At the r2SCAN on r2SCAN+rVV10 geometries level, a free-standing θ-Al2O3(001) slab (C2/m) with 4 cation layers (orientation given in the axes of a 11.8 × 2.9 × 5.6 Å cell, both faces clean) (remark: not checked against measurements) shows an energy of the crystal that it was cut from relative to the bulk α (corundum, R-3c) phase of 54.6 meV per cation.